First-principles data

Crystal	System	Functional	Remark	out-of-plane d33,f of a substrate-clamped film [pm/V]
w-ZnO:Mg with Mg at 16.7% of cation sites	(0001) thin film under -1% biaxial strain, one quasirandom Zn₄₀Mg₈O₄₈ supercell, monodomain state	DFT-LDA	the same calculation in r2SCAN+rVV10 missed its lab check	5.03
vacancy-compensated Sr-doped Pca2₁ Hf₀.₅Zr₀.₅O₂, Sr on 3.12% of cation sites and vacancies on 1.56% of O sites	(001)-oriented film, ε = -1% (biaxial), one Zr₁₆Hf₁₅SrO₆₃ special quasirandom structure, monodomain, x1 along the long cell axis, x3 along P referenced to fluorite	DFT-LDA	not checked against measurements	-3.58